Within mBEEF, In7P4As2Sb [Cm] is found to have a computed HOMO-LUMO gap of 0.000 eV.